Calculations on Se$_{\mathrm{S}}$ (site 2 of 3) in a sheet of ordered WS$_{1.5}$Te$_{0.5}$ (16.7% Se-doped) with HISS (remark: doubtful: the k-mesh, or the interpolation on it, may be too coarse) yield an electron affinity (EA) of 4.23 eV.